Calculated properties

amorphous-phase InGaZnO4, O atom (bonded to 1 In, 2 Ga and 1 Zn; 3.96 Å from the defect) at interstitial H (charge -1; as a hydroxyl; nearest metals Zn at 2.4 Å, Zn at 2.4 Å, Zn at 2.5 Å, In at 2.7 Å and Ga at 2.8 Å) by HSE06 on r²SCAN geometries (remark: such values missed their lab check; a learned potential made the glass; metals trap two of the electrons, and in HSE06 such forms are almost never as stable as charge +1; includes a lasting rearrangement of the glass) -> quadrupole coupling C_Q of ¹⁷O 3.10 MHz